Computed values

orthorhombic FeMoTeO6 (P21212) by r2SCAN+U => ΔHf -1.61 eV atom⁻¹
Li2AuAs (P63/mmc) by r²SCAN => ΔHf -0.63 eV atom⁻¹
orthorhombic RbSnF3 (Pmn21) by rev-vdW-DF2 => ΔHf -2.58 eV atom⁻¹
triclinic KTl2VO4 (P-1) by r2SCAN+rVV10 => ΔHf -1.92 eV atom⁻¹
trigonal Rb2ZrF6 (P-3m1) by PBE => ΔHf -3.40 eV atom⁻¹
cubic Cs2TlBiCl6 (Fm-3m) by r²SCAN => ΔHf -1.66 eV atom⁻¹
alpha-Mg3Bi2 (P-3m1) by r2SCAN+rVV10 => ΔHf -0.31 eV atom⁻¹; vs expt.: formation enthalpy -30.3 kcal/mol, or -0.263 eV/atom (298 K)
hexagonal Zr5Pb3Bi (P63/mcm), spin polarization neglected by r²SCAN => ΔHf -0.40 eV atom⁻¹
double perovskite Ba2FeMoO6 by r²SCAN => ΔHf -2.58 eV atom⁻¹
tetragonal TlCuZnSe2 (I-4m2) by r²SCAN => ΔHf -0.49 eV atom⁻¹
tetragonal LiAgAl2Te4 (I-4) by r2SCAN+rVV10 => ΔHf -0.61 eV atom⁻¹
NaGaH4 (C2221) by r²SCAN => ΔHf -0.15 eV atom⁻¹
tetragonal Cu2FeGeS4 (I-42m) by PBE => ΔHf -0.34 eV atom⁻¹
tetragonal Ba2AgFeO5 (P4/mmm) by r²SCAN => ΔHf -1.93 eV atom⁻¹
orthorhombic YRuO3 (Cmcm) by r²SCAN => ΔHf -2.43 eV atom⁻¹
Y4Th3Te12 (C2/m) by r2SCAN+rVV10 => ΔHf -1.51 eV atom⁻¹